* MnFe3 (P4/mmm), Cr-on-Mn substitution, 12.5% Cr: PBEsol (remark: doubtful) density of electronic states g(E) within roughly 0.4 eV on either side of the Fermi level 1.054 states/eV per atom, spin polarisation of the electronic states near the Fermi level 38.01 %, total spin moment per cell 56.31 Bohr magnetons, max. atomic spin moment ms 2.366 Bohr magnetons